Q: What does r²SCAN+U give for AlNiNaF6 [P42nm]?
A: The mean Bader basin volume (Na) is 7.2 Å³, the mean Bader basin volume (Ni) is 9.1 Å³, the mean Bader basin volume (Al) is 3.1 Å³ and the mean Bader basin volume (F) is 13.5 Å³.

Task: estimate the DFT (r2SCAN) result for Al12Pd6La [R-3m].
Answer: mean Bader basin volume (La) 24.7 Å³, mean Bader basin volume (Pd) 28.8 Å³ and mean Bader basin volume (Al) 10.5 Å³

Q: What does DFT (r2SCAN) give for Sc2PdSi3 [P6/mmm]?
A: The mean Bader basin volume (Sc) is 11.4 Å³, the mean Bader basin volume (Pd) is 23.0 Å³ and the mean Bader basin volume (Si) is 19.1 Å³.

Task: estimate the DFT (r2SCAN) result for YLa3Cs4O8 [R-3m].
Answer: mean Bader basin volume (Cs) 30.9 Å³, mean Bader basin volume (La) 19.3 Å³, mean Bader basin volume (Y) 13.5 Å³ and mean Bader basin volume (O) 16.6 Å³

Q: What does r²SCAN+U give for VKOF3 [Pnma]?
A: The mean Bader basin volume (K) is 19.1 Å³, the mean Bader basin volume (V) is 7.3 Å³, the mean Bader basin volume (O) is 18.8 Å³ and the mean Bader basin volume (F) is 14.0 Å³.

Task: estimate the DFT (r2SCAN) result for Y2CoSi2 [C2/m].
Answer: mean Bader basin volume (Y) 16.0 Å³, mean Bader basin volume (Co) 16.2 Å³ and mean Bader basin volume (Si) 23.1 Å³

Task: estimate the r²SCAN+rVV10 result for Mn2TlSe4 [P2/m].
Answer: mean Bader basin volume (Tl) 31.4 Å³, mean Bader basin volume (Mn) 10.6 Å³ and mean Bader basin volume (Se) 29.5 Å³

Q: What does r²SCAN+rVV10 give for Bi2MgSrRb2 [Pmc21]?
A: The mean Bader basin volume (Rb) is 30.5 Å³, the mean Bader basin volume (Sr) is 22.6 Å³, the mean Bader basin volume (Mg) is 10.2 Å³ and the mean Bader basin volume (Bi) is 63.7 Å³.

Task: estimate the r²SCAN+U result for KCu(HSeO3)2Cl [P2/c].
Answer: mean Bader basin volume (K) 19.7 Å³, mean Bader basin volume (Cu) 10.2 Å³, mean Bader basin volume (H) 1.5 Å³, mean Bader basin volume (Se) 15.6 Å³, mean Bader basin volume (Cl) 32.5 Å³ and mean Bader basin volume (O) 15.3 Å³

Q: What does DFT (r2SCAN) give for K6P6O18·3H2O [P21/m]?
A: The mean Bader basin volume (K) is 19.6 Å³, the mean Bader basin volume (H) is 2.0 Å³, the mean Bader basin volume (P) is 3.0 Å³ and the mean Bader basin volume (O) is 17.4 Å³.

Q: What does r²SCAN+rVV10 give for Bi2ZrRb2 [Ibam]?
A: The mean Bader basin volume (Rb) is 33.9 Å³, the mean Bader basin volume (Zr) is 20.1 Å³ and the mean Bader basin volume (Bi) is 67.0 Å³.

Task: estimate the r²SCAN+rVV10 result for Sc2OI3 [C2/m].
Answer: mean Bader basin volume (Sc) 11.8 Å³, mean Bader basin volume (O) 13.1 Å³ and mean Bader basin volume (I) 45.5 Å³

Q: What does DFT (r2SCAN) give for Ga6Zn2Ca [P4/mmm]?
A: The mean Bader basin volume (Ca) is 14.6 Å³, the mean Bader basin volume (Zn) is 19.8 Å³ and the mean Bader basin volume (Ga) is 18.6 Å³.

Q: What does DFT (r2SCAN) give for In2ZnCo3 [P4/mmm]?
A: The mean Bader basin volume (Co) is 13.5 Å³, the mean Bader basin volume (Zn) is 12.5 Å³ and the mean Bader basin volume (In) is 16.3 Å³.

Q: What does DFT (r2SCAN) give for InPd8Fe2 [C2/m]?
A: The mean Bader basin volume (Fe) is 10.7 Å³, the mean Bader basin volume (Pd) is 16.1 Å³ and the mean Bader basin volume (In) is 14.7 Å³.

Task: estimate the DFT (r2SCAN) result for CuRhTi2 [I4/mmm].
Answer: mean Bader basin volume (Ti) 10.2 Å³, mean Bader basin volume (Rh) 21.4 Å³ and mean Bader basin volume (Cu) 16.3 Å³